gas-phase reaction Al(CH3CH(CH3)O)(CH3)2 + cyclo[NHSiH2NHSiH2] → Al(NHSiH2NHSiH2OCH(CH3)2)(CH3)2, second reactant: a molecular model of a silazane ring of two Si; surface modeled: silicon nitride by ωB97X-D3(BJ) (remark: the new group bends back onto the metal, which a surface may not allow; the bond is only partly broken in the product) => r_Al–O (broken bond, product geometry) 1.95 Å, Mayer bond order of the broken Al-O bond in the product 0.44, new Al–N bond length in the product 1.84 Å, MBO of the newly formed Al–N bond in the product 0.91, new Si–O bond length in the product 1.71 Å, MBO of the newly formed Si–O bond in the product 0.84
tetragonal (P42/nmc) Hf0.5Zr0.5O2 with Gd on 3.12% of the cation sites and Ta on 3.12% of the cation sites, stress-free, one quasi-random Hf15Zr15GdTaO64 cell by DFT-PBEsol (remark: the same calculation in r2SCAN+rVV10 missed its lab check; the cell is held, and may deform if free; functionals disagree widely) => one third of the trace of the static dielectric tensor at fixed strain 85.5, lowest eigenvalue of the clamped static dielectric tensor 19.6, intermediate principal low-frequency dielectric constant at constant strain, ionic plus electronic 112.3, largest principal static dielectric constant at fixed strain 124.4
m-hafnium oxide, native O interstitial, spin magnetic moments of 1 and 0 μB in charge states -1 and -2, respectively by HISS (remark: one charge is never the lowest (negative U)) => generalized coordinate change ΔQ, charge states -1/-2 4.34 amu^½ Å, maximum ionic displacement between the -1 and -2 charge states 0.34 Å
amorphous In-Zn oxide (In:Zn = 1:1), In atom (neighbours O at 2.10, 2.11, 2.12, 2.13 and 2.16 Å; H at 2.09 Å; nearest metal Zn at 3.10 Å; 2.09 Å from the defect) at interstitial H (charge 0; as H on metal; nearest metals Zn at 1.7 Å, In at 2.1 Å, Zn at 2.4 Å, Zn at 2.9 Å and In at 3.0 Å) by DFT-r2SCAN (remark: a learned potential made the glass; the structure isn't a minimum in HSE06; this method's Ga and In couplings were 30 to 70% too small in two measured radicals; the isotropic part lacks core polarization; this form is never the stable one in HSE06) => ¹¹⁵In isotropic hyperfine coupling constant -206 MHz, ¹¹⁵In A-tensor principal value (smallest by absolute value) -182 MHz, principal ¹¹⁵In hyperfine coupling constant of intermediate magnitude -216 MHz, strongest principal hyperfine coupling to the indium-115 nucleus -219 MHz
Ge substituting for one Rh atom at a depth of 4.3 Å in Rh(111) by rev-vdW-DF2 (remark: this method missed its lab check on pure metals) => substitutional formation energy E_form (Ge supplied by solid germanium, Rh removed to solid rhodium) -0.54 eV
GaH₂ + Cl⁻ channel of DEA to gaseous GaH₂Cl by r2SCAN-D4//ωB97X-D3(BJ) (remark: not checked against measurements) => thermochemical threshold at 0 K 0.97 eV
(0001)-oriented 4H-SiC with all top-layer Si atoms capped 1:1 by H, O atom (in H3O4Ru; bonded to H and Ru, and to Si of the surface; O-Ru 2.25 Å, O-surface Si 1.70 Å) of reacted RuO4 (split into ORu (on C and Si) and 3 × OH (with H from the slab, on Si)), surface coverage 1.02 nm⁻² by HSE06 ΔSCF on r2SCAN+rVV10 geometries (remark: its lab check passed, but had no case like this; other products may be lower) => O 1s core-level binding energy (CLBE, from the surface's pre-adsorption vacuum level, aligned to one measured peak) 537.94 eV
[Cr(HO₂)₂(H₂O)₄]+ in water, octahedral, quartet, ligand bound by 2 O, protonated at O ×2; ligand, in any protonation state: peroxide by B3LYP-D4/C-PCM with 12 explicit outer waters => mean chromium–ligand oxygen bond length 1.940 Å, mean Cr–O(water) bond distance 2.038 Å, hydrogen-bond number N_HB (donor: solute, acceptor: outer waters) 8, number of HOH···solute hydrogen bonds from the outer waters 5
reaction SiCH3* → CH3* + Si* on Ru/Si-terminated CsCl-type RuSi(110) by rev-vdW-DF2 (remark: this method missed its lab check) => barrier height from the adsorbed reactant to the transition state 1.44 eV
amorphous phase of In-Ga-Zn-O with 1:1:4 cation stoichiometry, Zn atom (neighbours O at 1.91, 1.96, 1.96 and 2.15 Å; nearest metal Zn at 2.87 Å; 2.56 Å from the defect) at interstitial H (charge +1; as a hydroxyl; nearest metals Zn at 2.5 Å, Zn at 2.5 Å, Zn at 2.6 Å, Zn at 2.7 Å and Ga at 3.2 Å) by DFT-r2SCAN (remark: not checked against measurements; a learned potential made the glass; without the cell's charged background, about 0.2 eV higher per unit of positive charge; with the core hole its sign may differ) => Zn 1s binding energy shift in the initial-state approximation, relative to the Zn mean in the pristine film 0.27 eV, initial-state contribution to the Zn 1s binding energy shift, referenced to the same atom with no defect present 0.55 eV
GaN (wurtzite), Lu content 8.33% of cation sites, (0001) thin film, +1% epitaxial strain, one Ga₄₄Lu₄N₄₈ SQS supercell, lowest unconstrained path found for ferroelectric switching of 48 f.u. by r2SCAN+rVV10 => volume per cation site (TS) 24.05 Å^3, lattice parameter ratio c/a of the transition-state structure 1.613, theoretical band gap (at the transition state) 2.06 eV
Be/O co-substituted wurtzite Al₀.₆₇Sc₀.₃₃N (4.17% of cation sites Be, 4.17% of anion sites O), zero pressure, single Al₃₀Sc₁₆Be₂N₄₆O₂ SQS realization, uniform (no nucleation or domain walls) switching through the layered hexagonal structure by r2SCAN+rVV10 => average anion displacement during polarization switching, measured against the cations 1.052 Å, effective charge per anion over the polarization reversal path -2.95 e
bare W(110) slab, reaction C2H3O2* → CH3* + CO2 at a full inhibitor layer of acetic acid (bound by AcOH → C2H3O2* + ½ H2; 7.4 per nm²), 1.48 nm² supercell by rev-vdW-DF2//r2SCAN+rVV10 (remark: r2SCAN+rVV10 missed its lab check on layers' densities and losses; a higher saddle may lie on the way) => energy barrier 3.22 eV
an isolated pair of neutral Ge and Hf atoms, lowest electronic state found, relative to the separate atoms by scalar-relativistic ωB97M-V (remark: not checked against measurements) => pair interaction energy at an interatomic distance of 0.8 Å 461.4 eV, pair interaction energy at an interatomic distance of 0.9 Å 280.6 eV
silicon (Fd3̄m), Si primary knock-on atom (PKA), [-0.17 -0.23 1] recoil in a 144-atom cell at 0 K, 4-fold Si coordination, launched 39° from the vector to a bonded neighbour, initial line of flight passing 1.5 Å from the Si atom 1.8 Å ahead by r2SCAN molecular dynamics => largest single-atom E_kin excluding the struck atom, following a recoil of 20.6 eV 3.4 eV
N_O in low-density a-InGaZnO₄ (5.53 g/cm³) by DD-PBE0 (remark: a learned potential made the glass; not checked against measurements, and a related check on crystals missed; the sites that gave a value needn't be typical) => standard deviation over sites of the reaction energy for filling the O vacancy from ½N₂ (charge 0 when empty, -1 when filled, Fermi level at the CBM) 0.66 eV, standard deviation over sites of the reaction energy for filling the O vacancy from ½N₂ (charge +2 when empty, -1 when filled, Fermi level at the CBM) 0.84 eV
Hf₀.₅Zr₀.₅O₂:N in the monoclinic P21/c phase, N on 3.12% of the anion sublattice, compensating V_O on 1.56% of sites, ε_xx = ε_yy = 0% referred to the polar phase's (001) plane, this phase's own lowest-energy orientation, one SQS realization, Hf₁₆Zr₁₆O₆₁N₂ by r2SCAN+rVV10 => CN_eff(N) 3.8, mean bond length of nitrogen atoms 2.129 Å
the aqueous cleavage of the Si-N bond of SiF3-NHSiH3 (a cluster model of silicon nitride) by H3PO4, 3 further explicit waters, etchant at 1 mol/L, associative path by DLPNO-CCSD(T)/CBS//B3LYP-D4 plus ωB97M-V/SMD solvation (remark: this method missed its lab check) => ΔG of the reactant complex vs. separated reactants (25 °C) 32.8 kJ mol⁻¹, Gibbs free energy of the first transition state (Si-O bond formation) relative to the separated reactants at 25 °C 39.4 kJ mol⁻¹, free energy of intermediate 1 (adduct) at 25 °C with respect to the separated reactants 27.8 kJ mol⁻¹, ΔG‡(TS2, H transfer) measured from the separated reactants at 25 °C 36.1 kJ mol⁻¹, Gibbs energy ΔG of the 2nd intermediate (addition complex) relative to the infinitely separated reactants at 25 °C -4.2 kJ mol⁻¹, Gibbs free energy of TS3 (Si-O bond formation) relative to the separated reactants at 25 °C 16.8 kJ mol⁻¹
HZO (Pc), W replacing Hf, spin magnetic moments of 1 and 0 μB in charge states -5 and -6, respectively by DD-r2SCAN (remark: one charge is never the lowest (negative U); the same atoms are lower as another defect; a lower electronic state was found; an unsure charge correction; such values missed their lab check) => vertical photoionization energy for electron emission from charge state -6 1.41 eV
the reaction Al(N(CH3)2)3* → Al(N(CH3)2)2* + N(CH3)2* on Al/Rh-terminated RhAl(110) by rev-vdW-DF2 => length of the breaking Al-N bond in the transition state 3.06 Å, rigid-slab imaginary frequency at the first-order saddle point, given as a positive number 115 cm-1, Q_ads^TS (Bader, net) -0.21 e, zero-point energy contribution to the forward activation barrier -0.02 eV
scandium trialuminide (Pm3̄m), tungsten on an aluminum site at an antiphase domain boundary lying on (111), R = 1/2[11̄0] by r2SCAN (VASP) => defect relaxation volume away from the fault, in the bulk-like region 1.7 Å^3
amorphous Ga-Zn oxide (Ga:Zn = 1:5), O atom (bonded to 4 Zn; 3.99 Å from the defect) at interstitial H (charge -1; as a hydroxyl; nearest metals Zn at 2.4 Å, Zn at 2.4 Å, Zn at 2.6 Å, Zn at 2.6 Å and Zn at 3.3 Å) by LAK on r2SCAN geometries (remark: such values missed their lab check; a learned potential made the glass; it may ionize in a larger cell; metals trap two of the electrons, and in HSE06 such forms are almost never as stable as charge +1; includes a lasting rearrangement of the glass) => ¹⁷O quadrupolar coupling constant C_Q 2.64 MHz
ditungsten nitride (I4₁/amd), randomly distributed substitutional Al on W sites, concentration 5% on the tungsten sublattice, 3.1 per 100 sites overall by DFT-PBEsol => typical d_NN(Al–Al) 3.91 Å, typical interatomic distance from aluminum to the closest nitrogen atom 2.01 Å, typical interatomic distance from aluminum to the closest tungsten atom 2.70 Å, typical d_NN(N–N) 2.85 Å, typical interatomic distance from nitrogen to the closest tungsten atom 2.10 Å, typical d_NN(W–W) 2.71 Å
single Mo adatom at an Cu-substituted close-packed step of Mo(110), with every second edge atom replaced by Cu by transition-state theory on r2SCAN+rVV10 (remark: this method missed its lab check on barriers; the adatom is metastable, as it's lower once it enters or rearranges the surface; the slab's magnetism may be an artefact; the added element's arrangement is assumed) => jump rate per path over the step edge to the lower terrace at 25 °C 7.9e-17 s⁻¹, jump rate per path over the step edge to the lower terrace at 100 °C 4.6e-11 s⁻¹, jump rate per path over the step edge to the lower terrace at 250 °C 0.00017 s⁻¹, jump rate per path over the step edge to the lower terrace at 400 °C 0.77 s⁻¹